DFT results

[r2SCAN+rVV10] ordered Mg0.75Cd0.25Te (P-4m2): formation energy from the elements = -0.90 eV/atom
[revTPSS] MoFe5Al2 (R-3m): formation energy from the elements = -0.17 eV/atom
[r2SCAN meta-GGA] Ta11CoSi4 (P-1): formation energy from the elements = -0.40 eV/atom
[HSE06 hybrid DFT] Ge5P6 (C2/m): formation energy from the elements = -0.02 eV/atom